We ran r2SCAN on Bi3 O12 Sc1 Ti3 (space group Pc) and found that its shear modulus is 58.6 GPa, its Young's modulus is 148 GPa, its Poisson ratio is 0.26, its density is 7.09 g/cm³, its hydrostatic bulk modulus is 99.6 GPa and its universal anisotropy index is 0.55.
When As4 Pd4 Y3 (space group Immm) is calculated with r2SCAN, the shear modulus is 48.1 GPa, the Young's modulus is 127 GPa, the Poisson ratio is 0.32, the density is 7.97 g/cm³, the hydrostatic bulk modulus is 115 GPa and the universal anisotropy index is 0.70.
When Y2CuSe (space group Cmcm) is calculated with r2SCAN, the shear modulus is 35.9 GPa, the Young's modulus is 93.3 GPa, the Poisson ratio is 0.30, the density is 5.78 g/cm³, the hydrostatic bulk modulus is 77.2 GPa and the universal anisotropy index is 1.2.
When Y3AgAl2 (space group P4/mmm) is calculated with r2SCAN, the shear modulus is 35.6 GPa, the Young's modulus is 90.7 GPa, the Poisson ratio is 0.27, the density is 5.02 g/cm³, the hydrostatic bulk modulus is 66.9 GPa and the universal anisotropy index is 1.8.
We ran r2SCAN+rVV10 on demicheleite-(Cl) (bismuth sulfide chloride) and found that its shear modulus is 11.9 GPa, its Young's modulus is 31.0 GPa, its Poisson ratio is 0.30, its density is 5.95 g/cm³, its hydrostatic bulk modulus is 24.2 GPa and its universal anisotropy index is 2.5. Experimentally, BiSCl (Pnma) has a density of 6.04 g/cm³ (298 K, X-ray).
When Pd2Pt3In2 (space group C2/m) is calculated with r2SCAN, the shear modulus is 36.6 GPa, the Young's modulus is 103 GPa, the Poisson ratio is 0.40, the density is 14.8 g/cm³, the hydrostatic bulk modulus is 176 GPa and the universal anisotropy index is 1.8.
When Ba2 H1 O22 P6 V3 (space group P-1) is calculated with r2SCAN+U, the shear modulus is 40.9 GPa, the Young's modulus is 104 GPa, the Poisson ratio is 0.27, the density is 3.68 g/cm³, the hydrostatic bulk modulus is 71.0 GPa and the universal anisotropy index is 1.1.
When Mg1 Pd5 Sb1 (space group P4/mmm) is calculated with r2SCAN, the shear modulus is 51.5 GPa, the Young's modulus is 138 GPa, the Poisson ratio is 0.34, the density is 9.55 g/cm³, the hydrostatic bulk modulus is 140 GPa and the universal anisotropy index is 0.87.
We ran r2SCAN on ErAgGe (space group P-62m) and found that its shear modulus is 58.9 GPa, its Young's modulus is 147 GPa, its Poisson ratio is 0.24, its density is 9.60 g/cm³, its hydrostatic bulk modulus is 95.4 GPa and its universal anisotropy index is 0.06.
We ran r2SCAN+rVV10 on ordered TaSe0.5S1.5 (space group P-6m2) and found that its shear modulus is 30.1 GPa, its Young's modulus is 75.9 GPa, its Poisson ratio is 0.26, its density is 7.31 g/cm³, its hydrostatic bulk modulus is 39.8 GPa and its universal anisotropy index is 6.9.
We ran r2SCAN on As2 Mn1 Ni1 Sr1 (space group I-4m2) and found that its shear modulus is 27.5 GPa, its Young's modulus is 71.6 GPa, its Poisson ratio is 0.30, its density is 5.89 g/cm³, its hydrostatic bulk modulus is 58.7 GPa and its universal anisotropy index is 0.62.
We ran r2SCAN on Ge2 N1 Ni2 Sr2 (space group C2/m) and found that its shear modulus is 27.2 GPa, its Young's modulus is 71.1 GPa, its Poisson ratio is 0.31, its density is 5.58 g/cm³, its hydrostatic bulk modulus is 57.9 GPa and its universal anisotropy index is 1.1.